First-principles data

AsTaF8 [Cmmm], at 1.5 GPa
functional: SevenNet-0+D3(BJ) (machine-learned potential)
average volume per atom: 14.1 Å³/atom

Sc2InAl3N6 [Amm2], -2% biaxial strain in the (001) plane
functional: PBE
calculated Eg (direct): 0.949 eV